First-principles data

ωB97M-V//ωB97X-D3(BJ) run on gaseous Se(NH2)(OiPr), name: amido(isopropoxo)selenium finished: Se 4p character of the excess-electron orbital in the relaxed anion = 51 %, O 2p character of the excess-electron orbital in the relaxed anion = 23 %, N 2p character of the excess-electron orbital in the relaxed anion = 17 %, rms radius of the anion orbital holding the extra electron after geometry relaxation = 2.0 Å